Formula, Symmetry, Theory, Sunlight absorbed by an opaque piece [%], Daylight through a 10 nm film [%], Width of hyperbolic range [eV], Mean interband ε2 from 800 to 2500 nm
Sc2WRu5Si2, P4/mbm, r²SCAN, 46, 15, 0.00, 21
K2SrZnBi2, No. 26, r2SCAN+rVV10, 62, 29, 0.00, 3.4
Sc4CON2, I4/mmm, r²SCAN, 68, 50, 0.00, 6.1
BaAgF4, No. 63, r²SCAN, 51, 97, 0.58, 8.1